## Cu13Al3 (space group Amm2, no. 38)
r2SCAN results
width of the hyperbolic range of photon energy: 0.00 eV
chroma C*: 16
lightness L*: 83
redness a*: 13
yellowness b*: 10
least plasma energy over polarisations: 6.87 eV

## InSn4Sb7 (space group P3m1, no. 156)
r2SCAN+rVV10 results
width of the hyperbolic range of photon energy: 0.00 eV
chroma C*: 0.0
lightness L*: 94
redness a*: 0.00
yellowness b*: 0.0
least plasma energy over polarisations: 4.20 eV

## Li2BaNd2Sc2Te6 (space group R-3m, no. 166)
r2SCAN results
width of the hyperbolic range of photon energy: 0.54 eV
chroma C*: 23
lightness L*: 43
redness a*: 21
yellowness b*: -10
least plasma energy over polarisations: 0.77 eV

## KSrLa3Te10 (space group I4mm)
r2SCAN results
width of the hyperbolic range of photon energy: 1.78 eV
chroma C*: 24
redness a*: 21
yellowness b*: 11
least plasma energy over polarisations: 0.13 eV
share of sunlight that a flat surface absorbs: 47 %

## Zr5Al3C (space group P63/mcm, no. 193)
r2SCAN results
width of the hyperbolic range of photon energy: 0.00 eV
chroma C*: 0.0
lightness L*: 77
redness a*: 0.00
yellowness b*: 0.0
least plasma energy over polarisations: 2.04 eV

## K6O (space group P-3m1, no. 164)
r2SCAN results
width of the hyperbolic range of photon energy: 0.00 eV
chroma C*: 48
lightness L*: 88
redness a*: -4
yellowness b*: 48
least plasma energy over polarisations: 1.80 eV

## GaSn2Bi (space group I-42d)
r2SCAN+rVV10 results
width of the hyperbolic range of photon energy: 0.00 eV
chroma C*: 5
lightness L*: 73
redness a*: -1
yellowness b*: -5
least plasma energy over polarisations: 1.53 eV

## Li3SnGe2 (space group Cmmm, no. 65)
r2SCAN results
width of the hyperbolic range of photon energy: 1.08 eV
chroma C*: 15
lightness L*: 94
redness a*: -3
yellowness b*: 15
least plasma energy over polarisations: 6.89 eV

## Th2C3 (space group I-43d)
r2SCAN results
width of the hyperbolic range of photon energy: 0.00 eV
chroma C*: 7
lightness L*: 74
redness a*: -2
yellowness b*: -7
least plasma energy over polarisations: 2.23 eV

## CuAu3Ga4Al4 (space group P-43m, no. 215)
r2SCAN results
width of the hyperbolic range of photon energy: 0.00 eV
chroma C*: 16
lightness L*: 71
redness a*: 7
yellowness b*: -14
least plasma energy over polarisations: 6.73 eV